DFT results

Compound	Case	Method	Remark	¹⁷O quadrupolar coupling constant C_Q [MHz]
amorphous InGaZnO4 of low density (5.53 g/cm³)	O atom (bonded to 2 In and 1 Ga; 3.78 Å from the defect) at an O vacancy holding one H (charge -1; as H on metal; the missing O was bonded to 4 In; nearest metals In at 1.9 Å, In at 2.0 Å, In at 2.5 Å, In at 2.7 Å and Ga at 3.6 Å)	HSE06 on r2SCAN geometries	such values missed their lab check; a learned potential made the glass; metals trap two of the electrons, and in HSE06 such forms are almost never as stable as charge +1; includes a lasting rearrangement of the glass	5.38